| Compound | Space group | Functional | Remark | E$_{mix}$ (ref. CeO$_2$ and SnO$_2$, both Fm$\bar{3}$m) [meV/atom] |
|---|---|---|---|---|
| cubic Ce$_3$O$_8$Sn | Pm$\bar{3}$m | optPBE-vdW | doubtful: the cell and its end members may not have kept one structure | 80.73 |